Calculated properties

formula	space group	system	functional	remark	result
YAG (Al5O12Y3)	-	Ca-for-Al substitution (Ca_Al), substitutional site 16a, coordination number 6 with O ligands, mean bond length at the site 1.92 Å	DFT (r2SCAN)	-	Ca–O nearest-neighbour bond length for charge +1 2.19 Å; Ca off-site displacement, q = +1 0.08 Å; Ca–O nearest-neighbour bond length for charge 0 2.21 Å; Ca off-site displacement, q = 0 0.06 Å; Ca–O nearest-neighbour bond length for charge -1 2.22 Å; Ca off-site displacement, q = -1 0.00 Å
ZrSiO4	I41/amd	Ca on Si's site	DFT (r2SCAN)	this charge state isn't settled	Ca–O nearest-neighbour bond length for charge +1 2.07 Å; Ca off-site displacement, q = +1 1.36 Å; Ca–O nearest-neighbour bond length for charge -1 2.03 Å; Ca off-site displacement, q = -1 0.70 Å; Ca–O nearest-neighbour bond length for charge -2 2.04 Å; Ca off-site displacement, q = -2 0.73 Å